First-principles data

CuLa2P3Pt4 [P-4m2, No. 115] by DFT (r2SCAN) → La 5d contribution to N(E_F) in states per eV per La atom 0.50, La 4f contribution to N(E_F) in states per eV per La atom 0.096, Pt 5d contribution to N(E_F) in states per eV per Pt atom 0.34, Cu 3d contribution to N(E_F) in states per eV per Cu atom 0.12, P 3p contribution to N(E_F) in states per eV per P atom 0.34